DFT results

compound; space group; case; functional; remark; result; measured
STe7W4; P3m1, trigonal; tellurium-site arsenic (site 1 of 7), 1 in 28; HSE06; doubtful; total magnetization of the cell 1 μB; -
Na3Sr3Sb2Bi; P-62m; -; r2SCAN; -; formation energy -1.0 eV/atom; -
ScPdIn2; Cmcm; (001) surface, 7.3 Å film; LDA; -; average DOS within approximately ±0.2 eV of the Fermi level 0.699 states/eV per atom; -
Ge2SbSr5; Fmmm, orthorhombic; neutral germanium vacancy defect, 32-atom cell; HSE06; -; average DOS within approximately ±0.4 eV of the Fermi level 0.347 states/eV per atom; -
TlInTiF6; Cm; neutral F vacancy (site 3 of 4), 36-atom cell, from the pure elements; SevenNet-0 (machine-learned potential); -; formation energy E_f 4.1 eV; -
Co7Ta; Fm-3m, cubic; tantalum-site hafnium, 1 in 4; BEEF-vdW; -; "average DOS within approximately ±0.4 eV of the Fermi level 1.107 states/eV per atom; spin polarization around the Fermi energy -62.50 %; total magnetization of the cell 36.44 μB; maximum spin magnetic moment on a single atom 1.913 μB"; -
CeNbO4; C2/c, monoclinic; (010)-oriented surface, 5.6 Å film; PBEsol+SOC; doubtful: differences from other cells or methods may come from unequal k-meshes, smearings or other settings; maximum absolute m_orb over all atomic sites 0.995 μB; -
AgPtY; Cmcm, orthorhombic; (010)-oriented surface, 19.0 Å film; r2SCAN; -; "average nearest-neighbor distance 2.823 Å; extent of the slab's atomic coordinates along the surface normal 17.56 Å; shortest interatomic distance 2.742 Å"; -
AsGa2In3P4; Cm, monoclinic; gallium-site lead (site 2 of 2), 1 in 6; LDA; doubtful: it includes the strain energy of another functional's geometry; substitution energy E_sub 1.6 eV; -
Ni7W; P-6m2, hexagonal; -; r2SCAN+SOC; doubtful: the average over energy may be far from the value at the Fermi level itself, and can even change the other way; average DOS within approximately ±0.4 eV of the Fermi level 1.234 states/eV per atom; -
NbO4Sc; C2/c, monoclinic; -; HSE06; -; formation energy -3.2 eV/atom; -
ordered inverse spinel O4TiZn2; -; -; HSE06; -; formation energy -2.3 eV/atom; formation enthalpy -1649.8 kJ/mol (tetragonal, 298 K)
Al2GeNi2Ta; I4/mmm, tetragonal; -; BEEF-vdW; -; average DOS within approximately ±0.4 eV of the Fermi level 0.344 states/eV per atom; -
Rb3KCl8; P1; -; G0W0+BSE; -; "binding energy of the first direct exciton 2.514 eV; E_opt (first bright exciton) 4.341 eV; BSE refractive index at 589 nm 1.855"; -
Nb2WSe6; C2/m; -; r2SCAN+D3(BJ); -; volume per atom 22 A^3/atom; -
Cd3Cl2O2; P21/c, monoclinic; (001)-oriented surface, 14.9 Å film; HSE06; -; electron affinity 4.1 eV; -
AgHfZn; P4/nmm, tetragonal; (001)-oriented surface, 10.7 Å film; MS0; -; work function Φ 4.2 eV; -
CaPt7Bi2P2; I4/mmm; -; r2SCAN; -; average DOS within approximately ±0.4 eV of the Fermi level 0.336 states/eV per atom; -
C2Mn4PtV; Immm, orthorhombic; -; MACE-MPA-0 (machine-learned potential); doubtful: it relaxed to a cell whose proportions differ from the given one's by over 8%; "shear modulus (VRH average) 91.03 GPa; Young's modulus (Voigt–Reuss–Hill average) 237.6 GPa; largest normal-mode wavenumber at the simulation cell's Brillouin-zone center 498.1 cm-1; E_mix (ref. V5PtC2 and Mn5PtC2, both Immm) 16.13 meV per atom; Voigt-Reuss-Hill Poisson ratio ν_VRH 0.305; v_L (polycrystal) 5.782 km s⁻¹"; -
Y2Cu2Te; P-6m2; Mn substituting for Cu (site 2 of 2), 25% Mn; r2SCAN+SOC; doubtful; total magnetization of the cell 3.89 μB; -
FeNiO4Sn; Imma, orthorhombic; -; PBEsol; -; "average DOS within approximately ±0.4 eV of the Fermi level 0.602 states/eV per atom; spin polarization around the Fermi energy -37.27 %; maximum spin magnetic moment on a single atom 3.272 μB"; -
YMoN3; C2/c; -; PET-MAD-S 1.6 (machine-learned potential); -; volume per atom 15 A^3/atom; -
Cd5STe4; I-4m2, tetragonal; -; PBEsol; -; "computed widest DOS gap near the Fermi level E_F 0.558 eV; computed energy separation between the highest filled and lowest empty states 0.558 eV"; -
infinite-layer NiO2Pr; -; -; vdW-DF2; -; computed bandgap energy 0.0 eV; -
Co2NiS4; I41/amd, tetragonal; -; r2SCAN+rVV10; -; average DOS within approximately ±0.4 eV of the Fermi level 0.540 states/eV per atom; -
Au10Pd3W2Zn; Amm2, orthorhombic; -; TM; doubtful: it includes the strain energy of another functional's geometry; E_mix (ref. WAu5Pd2 and WAu5Zn2, both Fmmm) -9.301 meV per atom; -
CuMg3Y2; R-3m, rhombohedral; yttrium-site calcium, 1 in 8; PET-MAD-S 1.6 (machine-learned potential); -; substitution energy E_sub 0.1 eV; -
Zr5Al2Sb; Fmmm; neutral Zr vacancy (14-fold site), 32-atom cell, from the pure elements; LDA; doubtful: it includes the strain energy of another functional's geometry; formation energy E_f 2.8 eV; -
K2NiF4-type O4RuSr2; -; -; HSE06; -; average DOS within approximately ±0.4 eV of the Fermi level 0.368 states/eV per atom; -
CeGa2; P6/mmm, hexagonal; neutral gallium vacancy defect, 24-atom cell; HSE06; doubtful: the cells may be in different spin or electronic states, so their differences needn't come from the stated change; "average DOS within approximately ±0.4 eV of the Fermi level 0.490 states/eV per atom; spin polarization around the Fermi energy -1.29 %; total magnetization of the cell 8.499 μB; maximum spin magnetic moment on a single atom 1.001 μB"; -
AlSi2Ta5; I4/mcm, tetragonal; -; PBEsol; -; "C33 376.0 GPa; C44 139.5 GPa; Voigt-Reuss-Hill Poisson ratio ν_VRH 0.232"; -
Br3CsIn; R-3, rhombohedral; -; r2SCAN; -; m_h* (harmonic average over directions) 0.608 m_0; -